Computed values

* CaZnOS in P63mc: rev-vdW-DF2 average volume per atom 17.3 Å³ per atom